We ran r2SCAN meta-GGA on the (001) surface of PtPd8 [I4/mmm] (7.8 Å film) and found that its γ_surf is 1.8 J/m².